Crystal  Symmetry  Method  Result
AgLa₅Pb₃  P6₃/mcm  r2SCAN  zz component of the Ag electric-field-gradient tensor in its principal axis system -0.97 ×10²¹ V/m²; EFG asymmetry parameter η at the Ag site 0.00; zz component of the Pb electric-field-gradient tensor in its principal axis system 11.9 ×10²¹ V/m²; EFG asymmetry parameter η at the Pb site 0.67
As₂Li₂Si  Ibam  r2SCAN  zz component of the As electric-field-gradient tensor in its principal axis system -16.2 ×10²¹ V/m²; EFG asymmetry parameter η at the As site 0.96; magnitude of e²qQ/h at the As site 122 MHz; highest NQR transition frequency for As 69.7 MHz